DFT results

rev-vdW-DF2 run on surface reaction CH3OH_ads → CH2OH_ads + H_ads on RhAl(110), Al/Rh termination finished: d(C–H) at the transition state for the bond being cleaved = 1.57 Å, magnitude of the TS imaginary frequency with the slab atoms held fixed = 938 cm-1, Bader charge on the adsorbate in the transition state (net) = -0.27 e, ZPE correction to the forward barrier = -0.16 eV
rev-vdW-DF2 run on reaction Ni(iPr-dad)* → Ni(CH3CH(CH3)NCHCHNC(CH3)CH3)* + H* on Al/Ni-terminated NiAl(110), iPr-dad: 1,4-diisopropyl-1,4-diazabutadiene finished: d(C–H) at the transition state for the bond being cleaved = 1.67 Å, magnitude of the TS imaginary frequency with the slab atoms held fixed = 619 cm-1, Bader charge on the adsorbate in the transition state (net) = -1.07 e, ZPE correction to the forward barrier = -0.21 eV
rev-vdW-DF2 run on the reaction C2H5* → C2H4* + H* on Co/Si-terminated CoSi(100) finished: d(C–H) at the transition state for the bond being cleaved = 1.53 Å, magnitude of the TS imaginary frequency with the slab atoms held fixed = 820 cm-1, Bader charge on the adsorbate in the transition state (net) = -0.17 e, ZPE correction to the forward barrier = -0.11 eV
rev-vdW-DF2 run on surface reaction CH3CH(CH3)NCCH2_ads → CH3C(CH3)NCCH2_ads + H_ads on NiSi(111), Ni/Si termination finished: d(C–H) at the transition state for the bond being cleaved = 1.51 Å, magnitude of the TS imaginary frequency with the slab atoms held fixed = 539 cm-1, Bader charge on the adsorbate in the transition state (net) = -1.43 e, ZPE correction to the forward barrier = -0.16 eV